Simulation summary

Q: What does r2SCAN+rVV10 give for the 121Sb Mössbauer spectrum of Sb2TeS2 [No. 12]?
A: The mean IS (vs. InSb) is -5.13 mm/s.